Compound & System & Method & Remark & Result \\
\hline
H interstitial in 3:2:1 (In:Ga:Zn) amorphous In-Ga-Zn oxide & 174-atom sample no. 8 & HSE06 + transition-state theory with r2SCAN prefactors & a learned potential made the glass; the activation energy is too high, to judge by measurements & activation energy for defect diffusion (charge +1, 100–400 °C) 1.02 eV; log10 of the diffusion pre-exponential factor D$_0$ in cm²/s, charge state +1, 100 to 400 °C -1.9 \\
interstitial hydrogen in amorphous gallium zinc oxide (Ga:Zn = 1:2) & 156-atom sample no. 1 & HSE06 (relaxed in HSE06) + transition-state theory with r2SCAN prefactors & a learned potential made the glass; the activation energy is too high, to judge by measurements & activation energy for defect diffusion (charge +1, 100–400 °C) 1.19 eV; log10 of the diffusion pre-exponential factor D$_0$ in cm²/s, charge state +1, 100 to 400 °C -2.0 \\
oxygen vacancy in amorphous In–Ga–Zn–O (In:Ga:Zn = 3:1:1) & 168-atom sample no. 7 & HSE06 (relaxed in HSE06) + transition-state theory with r2SCAN prefactors & a learned potential made the glass; not checked against measurements; corrected for the glass's own relaxation & activation energy for defect diffusion (charge +2, 100–400 °C) 0.77 eV; log10 of the diffusion pre-exponential factor D$_0$ in cm²/s, charge state +2, 100 to 400 °C -2.0 \\
interstitial H in amorphous In-Zn oxide (In:Zn = 1:3) & 153-atom sample no. 1 & HSE06 (relaxed in HSE06) + transition-state theory with r2SCAN prefactors & a learned potential made the glass; the activation energy is too high, to judge by measurements & activation energy for defect diffusion (charge +1, 100–400 °C) 1.13 eV; log10 of the diffusion pre-exponential factor D$_0$ in cm²/s, charge state +1, 100 to 400 °C -1.4 \\
amorphous InGaZnO$_4$ with an O vacancy, quenched at a rate of 270 K/ps & 168-atom sample no. 1 & DD-PBE0 + transition-state theory with r2SCAN prefactors & a learned potential made the glass; not checked against measurements; the highest saddle's energy is only estimated; corrected for the glass's own relaxation & activation energy for defect diffusion (charge +2, 100–400 °C) 1.71 eV; log10 of the diffusion pre-exponential factor D$_0$ in cm²/s, charge state +2, 100 to 400 °C -0.1 \\
H interstitial in 5:1:6 (In:Ga:Zn) amorphous In-Ga-Zn oxide & 162-atom sample no. 3 & r2SCAN + transition-state theory & a learned potential made the glass; the activation energy is too high, to judge by measurements & activation energy for defect diffusion (charge +1, 100–400 °C) 1.32 eV; log10 of the diffusion pre-exponential factor D$_0$ in cm²/s, charge state +1, 100 to 400 °C -1.0 \\
oxygen vacancy in amorphous In–Ga–Zn–O (In:Ga:Zn = 4:2:3) & 168-atom sample no. 3 & DD-PBE0 + transition-state theory with r2SCAN prefactors & a learned potential made the glass; not checked against measurements; corrected for the glass's own relaxation & activation energy for defect diffusion (charge +2, 100–400 °C) 1.65 eV; log10 of the diffusion pre-exponential factor D$_0$ in cm²/s, charge state +2, 100 to 400 °C -0.9 \\
oxygen vacancy in amorphous mixed Ga–Zn oxide, metal ratio Ga:Zn = 2:1 & 168-atom sample no. 1 & HSE06 + transition-state theory with r2SCAN prefactors & a learned potential made the glass; not checked against measurements & activation energy for defect diffusion (charge +2, 100–400 °C) 2.02 eV; log10 of the diffusion pre-exponential factor D$_0$ in cm²/s, charge state +2, 100 to 400 °C -1.3 \\